DFT results

Within r²SCAN+rVV10, PuHCl4 (P-1) is found to have a Pu local moment of 4.70 μB. Eu3Os2O10 (C2/m) was studied in DFT-r2SCAN, where its Os local moment equals 0.06 μB. FrCrV2O7 (P2/c) was studied in r²SCAN+U, where its Cr local moment equals 2.38 μB and its V local moment equals 0.07 μB. Within DFT-r2SCAN, Mg2MnPt9 (P4/mmm) is found to have a Mn local moment of 4.04 μB. HfTi4Se8 (R-3m) was studied in DFT-r2SCAN, where its Hf local moment equals 0.03 μB. Within r²SCAN+rVV10, VBSe3 (R-3) is found to have a V local moment of 1.38 μB and a Se local moment of -0.08 μB. Within DFT-r2SCAN, V2NiRh3 (Cmmm) is found to have a V local moment of 0.82 μB and a Ni local moment of -0.30 μB. Co3Ir2 (C2/m) was studied in DFT-r2SCAN, where its Ir local moment equals 0.59 μB. MnIF2 (C2/m) was studied in r²SCAN+U+rVV10, where its Mn local moment equals 4.27 μB and its F local moment equals 0.08 μB. Cu2NiF5 (Cmcm) was studied in r²SCAN+U, where its Cu local moment equals 0.42 μB and its Ni local moment equals 1.73 μB. Ti5Bi4 (I4/m) was studied in DFT-r2SCAN, where its Bi local moment equals -0.07 μB. Within DFT-r2SCAN, Ni3Pt (Imm2) is found to have a Pt local moment of 0.34 μB. MnRuBe4 (F-43m) was studied in DFT-r2SCAN, where its Mn local moment equals 3.14 μB, its Ru local moment equals 0.25 μB and its Be local moment equals -0.05 μB. Within r²SCAN+rVV10, Mn2NbSe6 (C2/m) is found to have a Mn local moment of 3.41 μB and a Nb local moment of 0.35 μB. KCuFeCl5 (C2/c) was studied in r²SCAN+U+rVV10, where its Cu local moment equals 0.51 μB and its Fe local moment equals 3.59 μB. Within r²SCAN+rVV10, K3Ce2PaS6 (C2/m) is found to have a Ce local moment of 1.11 μB and a Pa local moment of 1.14 μB. Within r²SCAN+U+rVV10, KAg2MoCl8 (P-1) is found to have an Ag local moment of -0.18 μB and a Mo local moment of 1.43 μB. Within DFT-r2SCAN, Na4Mn3NbS8 (R-3m) is found to have a Mn local moment of 4.11 μB and a Nb local moment of 0.40 μB. Within DFT-r2SCAN, V5Fe6Al (Immm) is found to have an Al local moment of -0.06 μB. Ni2MnRhO6 (R3) was studied in r²SCAN+U, where its Mn local moment equals 2.91 μB and its Rh local moment equals -0.34 μB. LiAg2CuCl6 (P1) was studied in DFT-r2SCAN, where its Cu local moment equals -0.54 μB. Ag6TiF12 (R-3) was studied in DFT-r2SCAN, where its Ag local moment equals 0.22 μB. Sr4MnF10 (I4/m) was studied in r²SCAN+U, where its Mn local moment equals 4.48 μB. Cu2InF6 (Pnnm) was studied in r²SCAN+U, where its Cu local moment equals 0.43 μB.